DFT results

| Formula | Symmetry | Case | Method | Density of states within about 0.2 eV of the Fermi energy [states/eV per atom] |
|---|---|---|---|---|
| ZrTiVN3 | P3m1 | -1.6% uniaxial strain along [1-100] | MS2 | 0.488 |